Simulation summary

amorphous In-Ga oxide (In:Ga = 1:2), Ga atom (bonded to 5 O; 2.85 Å from the defect) at an O vacancy holding two H (charge +2; as one H on metal and a hydroxyl; the missing O was bonded to 3 Ga; nearest metals Ga at 1.8 Å, Ga at 2.3 Å, Ga at 2.7 Å, Ga at 3.0 Å and Ga at 3.0 Å) by LAK on r²SCAN geometries (remark: such values missed their lab check; a learned potential made the glass) -> NQCC C_Q for Ga-71 -10.7 MHz
amorphous Ga-Zn mixed oxide with a molar Ga-to-Zn ratio of 5:1, Ga atom (bonded to 4 O; 3.94 Å from the defect) at interstitial H (charge -1; as H on metal; nearest metals Zn at 1.6 Å, Ga at 1.7 Å, Ga at 3.0 Å, Ga at 3.1 Å and Ga at 3.6 Å) by LAK on r²SCAN geometries (remark: such values missed their lab check; a learned potential made the glass; usually not the lowest form at this charge) -> NQCC C_Q for Ga-71 13.5 MHz